DFT results

A neutral P-on-As antisite (P_As) (site 2 of 3) in ordered GaP₀.₆₂₅As₀.₃₇₅ in #1 (32 atoms per supercell) was studied in PBEsol, where its theoretical maximum gap around the Fermi energy equals 1.202 eV and its theoretical energy gap between occupied and unoccupied states equals 1.202 eV.
A Sr atom occupying a Ca lattice site (Sr_Ca) in Ca₂NI in #194 (on 1 of 16 sublattice sites) was studied in r2SCAN, where its theoretical maximum gap around the Fermi energy equals 2.720 eV and its theoretical energy gap between occupied and unoccupied states equals 2.720 eV.
Within PBEsol+SOC, a Fe atom occupying an Al lattice site (Fe_Al) in normal spinel MgAl₂O₄ (on 1 of 16 sublattice sites) (remark: doubtful) is found to have a theoretical maximum gap around the Fermi energy of 1.712 eV.
A neutral missing Al atom (v_Al) (site 9 of 9) in ordered In₀.₁Al₀.₉Sb in #1 (40 atoms per supercell) was studied in LDA, where its theoretical maximum gap around the Fermi energy equals 0.648 eV and its theoretical energy gap between occupied and unoccupied states equals 0.000 eV.